formula & symmetry & theory & E_surf [J/m2] \\
\hline
Ca3Au2Bi2(112) surface & Immm & r²SCAN & 0.4 \\